First-principles data

Compound; Case; Functional; Remark; High-frequency dielectric constant perpendicular to the c axis; Extraordinary component of the high-frequency dielectric tensor, E ∥ c
wz-Ga0.75Sc0.25N with a cation-site In concentration of 2.08%; unstressed, disorder represented by a single Ga35Sc12InN48 quasirandom cell; DFT-PBEsol; the same calculation in r2SCAN+rVV10 missed its lab check; 6.19; 6.38
wz-Al0.75Sc0.25N with Zr and compensating vacancies on 6.25% and 2.08% of the cation lattice sites, respectively; (0001) epitaxial film, -1% biaxial strain, alloy modeled by one Al32Sc12Zr3N48 SQS; DFT (LDA); the same calculation in r2SCAN+rVV10 missed its lab check; 5.43; 5.77
wz-Al0.67Sc0.33N with Ti and compensating vacancies on 6.25% and 2.08% of the cation lattice sites, respectively; unstressed, disorder represented by a single Al28Sc16Ti3N48 quasirandom cell; DFT-r2SCAN; the same calculation in r2SCAN+rVV10 missed its lab check; 5.27; 5.56
Be,O-codoped wurtzite Al0.75Sc0.25N with 8.33% of the cation sites occupied by Be and 8.33% of the anion sites by O; unstressed, disorder represented by a single Al32Sc12Be4N44O4 quasirandom cell; DFT (LDA); the same calculation in r2SCAN+rVV10 missed its lab check; 4.99; 5.28
wurtzite GaN co-doped with Mg (16.7% of cation sites) and Zr (16.7% of cation sites); (0001) epitaxial film, -2% biaxial strain, alloy modeled by one Ga32Mg8Zr8N48 SQS; DFT (LDA); the same calculation in r2SCAN+rVV10 missed its lab check; 6.12; 6.36
wurtzite AlN with In on 25% of the cation sites, with the dopants filling adjacent basal planes in turn; stress-free, Al36In12N48 cell; r²SCAN+rVV10; this method missed its lab check; 4.83; 5.13
wz-ZnO with a cation-site Mg concentration of 16.7%; (0001) epitaxial film, 0% biaxial strain, alloy modeled by one Zn40Mg8O48 SQS; DFT (LDA); the same calculation in r2SCAN+rVV10 missed its lab check; 4.42; 4.51
wz-GaN with a cation-site B concentration of 4.17%; (0001) epitaxial film, +3% biaxial strain, alloy modeled by one Ga46B2N48 SQS; DFT (LDA); the same calculation in r2SCAN+rVV10 missed its lab check; 5.95; 5.88
wurtzite ZnO:Mg with 50% cation substitution and Mg columns running along the c axis; variable-cell relaxation to zero stress, Zn24Mg24O48 supercell; DFT (LDA); the same calculation in r2SCAN+rVV10 missed its lab check; 3.68; 3.76
wz-ZnO with a cation-site Cd concentration of 25%; (0001) epitaxial film, +3% biaxial strain, alloy modeled by one Zn36Cd12O48 SQS; r²SCAN+rVV10; this method missed its lab check; 5.07; 4.93
wurtzite AlN co-doped with Mg (6.25% of cation sites) and W (2.08% of cation sites); unstressed, disorder represented by a single Al44Mg3WN48 quasirandom cell; DFT-r2SCAN; the same calculation in r2SCAN+rVV10 missed its lab check; 4.34; 4.60
wurtzite GaN with B on 8.33% of the cation sites; (0001) film at -1% biaxial strain, one quasi-random Ga44B4N48 cell; DFT-PBEsol; the same calculation in r2SCAN+rVV10 missed its lab check; 5.73; 6.02
wurtzite GaN with Zn on 2.08% of the cation sites and O on 2.08% of the anion sites; stress-free, one quasi-random Ga47ZnN47O cell; DFT-PBEsol; the same calculation in r2SCAN+rVV10 missed its lab check; 5.83; 6.02
wz-Zn0.67Mg0.33O with Y and compensating vacancies on 4.17% and 2.08% of the cation lattice sites, respectively; unstressed, disorder represented by a single Zn29Mg16Y2O48 quasirandom cell; DFT-PBEsol; the same calculation in r2SCAN+rVV10 missed its lab check; 4.01; 4.11
wurtzite GaN with Gd on 33.3% of the cation sites; (0001) film at +1% biaxial strain, one quasi-random Ga32Gd16N48 cell; DFT-r2SCAN; the same calculation in r2SCAN+rVV10 missed its lab check; 6.28; 6.27
wz-AlN with a cation-site Sc concentration of 41.7%; unstressed, disorder represented by a single Al28Sc20N48 quasirandom cell; DFT-HSE06; the same calculation in r2SCAN+rVV10 missed its lab check; 4.87; 5.11